CdSnAs2 (space group Ama2) by DFT-PBEsol -> calculated E_gap 0.0 eV; vs measured: CdSnAs2 (chalcopyrite, I-42d): band gap 0.26 eV (298 K)